First-principles data

r2SCAN gives a defect pair of a C substitutional on O and an interstitial K atom (C_O–K_i) in quartz (silicon dioxide) [#154] (charge 0, C1 symmetry, local vibrational mode: the highest of 2, in a phonon gap) (remark: its lab check passed, but had no case like this) a harmonic wavenumber ν̃ of 982 cm^-1 and a vibrational frequency in the harmonic approximation with the defect's C labelled as ¹³C rather than ¹²C of 953 cm^-1.